According to GGA-PBEsol, pyrite-type magnesium ditelluride (+3% biaxial strain parallel to (111)) (remark: doubtful) has an effective mass of electrons of 0.48 m₀.